At the OFR2 level, tetragonal MgTi2Nb (P4/mmm, No. 123) shows a density of states within about 0.4 eV of the Fermi level of 1.300 states/eV per atom. According to r²SCAN+D3(BJ)-ATM+SOC, the (110) cubic Cs2TiF6 surface (Fm-3m, No. 225) (film thickness 12.7 Å) has a surface energy of 0.21 J/m².